When TiNi3 (space group P63/mmc) is calculated with DFT-PBEsol, the formation energy is -0.50 eV/atom. When TiNi3 (hexagonal, P63/mmc) is measured, the formation enthalpy is -0.363 eV/atom (298 K).

When ZrTiSe2Te2 (space group P-3m1) is calculated with PET-OMAD-S (machine-learned potential) (remark: doubtful: it includes the strain energy of another functional's geometry), the formation energy is -0.97 eV/atom.

When VSnS3Se (space group P3m1) is calculated with TM (remark: doubtful: it includes the strain energy of another functional's geometry), the formation energy is -0.47 eV/atom.

We ran PET-OMat-S (machine-learned potential) on Fe2Pd8Ga (space group C2/m) and found that its formation energy is -0.22 eV/atom.

We ran MS-B86bl on YLuSi2 (space group Amm2) (remark: doubtful: it includes the strain energy of another functional's geometry) and found that its formation energy is -0.80 eV/atom.

We ran BEEF-vdW on Ga6AlAs6Sb (space group R3m) (remark: doubtful: it includes the strain energy of another functional's geometry) and found that its formation energy is -0.31 eV/atom.

We ran DFT-HSE06 on Sr4CaCd (space group P4/mmm) and found that its formation energy is -0.10 eV/atom.

We ran r2SCAN+rVV10 on InSb3STe5 (space group Cm) and found that its formation energy is -0.22 eV/atom.

When Fe2Ni9Pb (space group P4/mmm) is calculated with BEEF-vdW, the formation energy is 0.01 eV/atom.

We ran DFT-r2SCAN on SrCu2GeSb2 (space group P-3m1) and found that its formation energy is -0.23 eV/atom.

When TiMo3S2Te6 (space group P3m1) is calculated with DFT-HSE06 (remark: doubtful: it includes the strain energy of another functional's geometry), the formation energy is -0.49 eV/atom.

We ran DFT-r2SCAN on MgSc2SiS6 (space group R-3) and found that its formation energy is -1.50 eV/atom.